First-principles data

As3Se4 (C2/m) was studied in r²SCAN+rVV10, where its As 4s orbital occupancy per atom equals 1.9, its occupied As 4s band center relative to the Fermi level equals -10.99 eV, its As 4p orbital occupancy per atom equals 2.8, its Se 4p orbital occupancy per atom equals 4.2 and its occupied Se 4p band center relative to the Fermi level equals -3.76 eV.
Within DFT-r2SCAN, alpha-cerium trialuminide is found to have an absorption cross section per unit volume of a small sphere in water from 400 to 700 nm of 14 μm²/μm³ and an absorption cross section per unit volume of a small sphere in water from 700 to 1350 nm of 4.0 μm²/μm³.
IrV2N (R-3m) was studied in DFT-r2SCAN, where its interband ε_2 at 0.5 eV equals 69, its interband ε_2 at 0.75 eV equals 66, its interband ε_2 at 1 eV equals 48, its interband ε_2 at 1.25 eV equals 43, its interband ε_2 at 1.5 eV equals 47 and its interband ε_2 at 2 eV equals 29.
Within DFT-r2SCAN, Ga5Rh3Y2 (Ibam) is found to have a 450 nm reflectance of 41 %, a 550 nm reflectance of 48 %, a 633 nm reflectance of 52 % and a 650 nm reflectance of 53 %.
BaTeF6 (C2/m) was studied in DFT-r2SCAN, where its electron effective mass for density of states calculations equals 5.1 m₀, its conduction band effective density of states N_c at 300 K equals 2.9e+20 per cm³, its energy offset of the second conduction band from the first equals 0.10 eV, its hole effective mass m_h* equals 1.4 m₀, its density-of-states mass m_d* for holes equals 3.1 m₀ and its VB effective density of states at 300 K equals 1.4e+20 per cm³.
Within r²SCAN+rVV10, USI3 (Imma) is found to have a formation energy of -0.99 eV/atom.
UEu2F8 (I4/mmm) was studied in r²SCAN+U, where its magnetic moment on the europium atom equals 6.51 μB and its magnetic moment on the uranium atom equals 2.28 μB.
Within DFT-r2SCAN, Fe2Pt2Cu3 (C2/m) is found to have a calculated SOC-corrected band gap of 0.00 eV.
Mn4CrTa5 (P4/mmm) was studied in DFT-r2SCAN, where its bare Drude plasma energy equals 4.33 eV, its unscreened plasma energy (minimum over polarisation directions) equals 3.83 eV, its lowest plasmon frequency equals 22.49 eV, its opaque-surface solar absorptance α_sol equals 44 %, its visible light transmittance of a 10 nm film equals 12 % and its width of the hyperbolic frequency range equals 0.00 eV.
Ba2Co2As2N (P-1) was studied in DFT-r2SCAN, where its B_0 equals 56 GPa.
Cu4Pd5Ti (P4/mmm) was studied in DFT-r2SCAN, where its absorption cross section per unit volume of a small sphere in water from 400 to 700 nm equals 16 μm²/μm³ and its absorption cross section per unit volume of a small sphere in water from 700 to 1350 nm equals 3.9 μm²/μm³.
La3Te4O10Cl5 (P-1) was studied in DFT-r2SCAN, where its d_NN(Te–O) equals 1.82 Å, its d_NN(La–O) equals 2.34 Å, its d_NN(La–Cl) equals 2.82 Å and its d_NN(Te–Cl) equals 3.25 Å.
Within r²SCAN shifted to the HSE06 gap, CAS2 (CaAl2Si2O8) (P-3c1) is found to have a n_∞ of 1.57, an electronic contribution to the dielectric constant of 2.45, a n at 589 nm of 1.58, a birefringence Δn at long wavelengths of 0.003, an optical anisotropy Δn (589 nm) of 0.004 and an Abbe coefficient of 76. Experimentally, CaAl2Si2O8 (anorthite, P-1) has a refractive index of 1.585 (at 589 nm, average over directions) and a size of the birefringence of 0.013 (single crystal, at 589 nm).
Within r²SCAN+rVV10, C4H4CdN6S4 (C2/c) is found to have a stiffness coefficient c44 of 8.7 GPa, a stiffness coefficient c55 of 10.8 GPa, a stiffness coefficient c66 of 2.6 GPa, a stiffness coefficient c15 of 1.2 GPa, a stiffness coefficient c25 of 1.8 GPa and a stiffness coefficient c35 of 3.4 GPa.
CoVNb (Imma) was studied in DFT-r2SCAN, where its ⟨q_Bader⟩(Nb) equals 0.71 e, its ⟨q_Bader⟩(V) equals 0.39 e and its ⟨q_Bader⟩(Co) equals -1.10 e.
FeLaGe3 (I4mm) was studied in DFT-r2SCAN, where its B_0 equals 85 GPa.
GaCoFe4 (P4/mmm) was studied in DFT-r2SCAN, where its slope of ln(magnetic moment) vs. ln(volume) equals 0.65 and its bulk modulus equals 163 GPa.
NiTi2O10P2 (P21/c) was studied in r²SCAN+U, where its average Bader volume of Ni equals 9.0 Å^3, its average Bader volume of Ti equals 7.0 Å^3, its average Bader volume of P equals 2.7 Å^3 and its average Bader volume of O equals 14.4 Å^3.
Within r²SCAN+U shifted to the HSE06 gap, RbBaUO4 (I4mm) is found to have a n_∞ of 1.90, an electronic contribution to the dielectric constant of 3.59, a n at 589 nm of 1.93, a birefringence Δn at long wavelengths of 0.084, an optical anisotropy Δn (589 nm) of 0.087 and an Abbe coefficient of 36.
Within DFT-r2SCAN, Ni4TmAs2 (P42/mnm) is found to have a plasma frequency of 2.86 eV, a r.m.s. Fermi speed of 2.63 ×10⁵ m/s, a product of electrical resistivity ρ and carrier mean free path λ of 17.8 ×10⁻¹⁶ Ω m², a plasma frequency along the direction where it is lowest of 2.39 eV, a highest plasma frequency ω_p in any direction of 3.62 eV and a ρ_0λ along the best axis of 11.6 ×10⁻¹⁶ Ω m².
SnZnAuZr (Pmmm) was studied in DFT-r2SCAN, where its stiffness coefficient c44 equals 58.0 GPa, its stiffness coefficient c55 equals 54.3 GPa and its stiffness coefficient c66 equals 65.4 GPa.
Ba3SeS2 (C2/c) was studied in r²SCAN+rVV10, where its electron m* at 4° relative to [101] equals 0.43 m₀, its electron m* (∥ b) equals 0.44 m₀ and its electron m* at 4° relative to [10−1] equals 0.45 m₀.
Al2Pd3Nb (P4/mmm) was studied in DFT-r2SCAN, where its reflectance dip wavelength equals 480 nm and its reflectance R(λ_dip) equals 39 %.
SnBeNa2As2 (P3m1) was studied in DFT-r2SCAN, where its electron effective mass equals 0.43 m₀.